We ran SG4 on substitutional Zn on the vanadium site in tetragonal IrV (1 of 16 replaced) and found that its density of states within about 0.4 eV of the Fermi level is 1.056 states/eV per atom. When a neutral C interstitial in Hf3Ta2NbC6 (space group P-1) (24-atom cell) is calculated with DFT (r2SCAN), the density of states within about 0.4 eV of the Fermi level is 0.230 states/eV per atom. When a neutral Cu-on-Rh antisite in YRh3Cu2 (space group P6/mmm) (36-atom cell) is calculated with hybrid DFT (HSE06), the density of states within about 0.4 eV of the Fermi level is 0.617 states/eV per atom. When substitutional Pt on the Co site in CsCl-type cobalt monoaluminide (1 of 16 replaced) is calculated with DFT (LDA), the density of states within about 0.4 eV of the Fermi level is 0.560 states/eV per atom.